Simulation summary

Calculations on BaCaHf2O6 (Pm, #6) with HSE06@PBE yield a theoretical smallest direct gap of 5.686 eV.

With rev-vdW-DF2, we obtain for Na2BaMgPNO8 (P3, #143) (uniaxially strained by +3.6% along [11-20], zero transverse strain) a theoretical smallest direct gap of 4.208 eV.

With WC, we obtain for ordered In0.5Ga0.5P (P3m1, #156) a theoretical smallest direct gap of 0.535 eV. Experimentally, In0.5Ga0.5P (alloy, F-43m) has a band gap of 1.9 eV (298 K, direct, random alloy (disordered Ga/In)).

With PBE, we obtain for Ge2Y2Te5 (P-3m1, #164) (under biaxial strain of -0.75% in the (0001) plane) a theoretical smallest direct gap of 0.975 eV.

With PBE, we obtain for InAg7O4 (C2/m) (remark: doubtful: the gap is so narrow that the bands may be crossed or inverted) a theoretical smallest direct gap of 0.723 eV.

With PBE, we obtain for Cs2SnCdI6 (P4/m, #83) (under biaxial strain of +1.5% in the (100) plane) a theoretical smallest direct gap of 1.513 eV.

Calculations on rock-salt strontium monoselenide (Fm-3m, #225) with GW (G₀W₀@PBE) yield a theoretical smallest direct gap of 4.220 eV. As measured, it has a smallest direct gap of 4.47 eV (NaCl type, single crystal, 2 K, direct gap at X point).

Calculations on a free-standing 2D crystal of InSbS3 with rSCAN yield a theoretical smallest direct gap of 1.713 eV.